Computed values

compound, symmetry, system, functional, ionization energy [eV]
RbLi6(BO3)2F, "Pnma, no. 62", "(100) surface plane, Li4O2-terminated, with F beneath, from the bulk band edges", r²SCAN, 4.74
AgInSiSe4, "I-4, no. 82", "(001) surface plane, terminated by half a layer of In, with 2 Se beneath, from the bulk band edges", HSE, 6.69
Na6CoS4, "P63mc, no. 186", "(11-20) surface plane, terminated by Na (out of NaS), with S (out of NaS), Na, Na2CoS2, Na, NaS, NaS and Na beneath, from the bulk band edges", HSE, 4.07
C2H3ClCuN, Pnma, "(001) surface, ending in CuH over N, from the bulk band edges", HSE, 5.88